[harmonic transition-state theory on r2SCAN+rVV10//rev-vdW-DF2] Zn(C₂H₅)–acac bond cleavage in Zn(C₂H₅)(acac)*, leaving Zn(C₂H₅)* and acac*, on Ru(0001), acac: acetylacetonate (remark: the same calculation in rev-vdW-DF2 missed its lab check on barriers): log10 of the forward rate constant in s⁻¹ (200 °C) = 10.5, log10 of the forward rate constant in s⁻¹ (300 °C) = 10.9, log10 of the forward rate constant in s⁻¹ (400 °C) = 11.2, log10 of the backward rate constant in s⁻¹ (300 °C, per site at unit coverages) = 11.5, log10 of the reaction probability per collision from the gas (300 °C) = 0.0